DFT results

| Compound | System | Method | Remark | Result |
|---|---|---|---|---|
| a-Al2O3 with an OH site density of 7.2 sites/nm² | reaction O-H* + SiH3Cl → O-SiH2Cl* + H2, 10 Pa gas pressure, 1.11 nm² cell | transition-state theory on HSE06-D3(BJ)//r2SCAN+rVV10 | r2SCAN+rVV10 missed its lab check on sticking probabilities; a higher saddle may lie on the way; includes a surface proton's move; one patch of a glass that a learned potential made; other bonds change too; the slab has a lower form; with estimated vibrations | common logarithm of the forward reaction rate coefficient (per second, from the adsorbed state) at 250 °C 1.5 |
| nitrogen substituting for oxygen in amorphous indium zinc oxide with In:Zn = 1:3 | site average, EF at the conduction-band edge, referenced to ½N2 and ½O2 | r²SCAN | a learned potential made the glass; not checked against measurements, and a related check on crystals missed | defect formation energy E^f[X^q] for q = +1 5.07 eV; defect formation energy E^f[X^q] for q = -1 4.18 eV |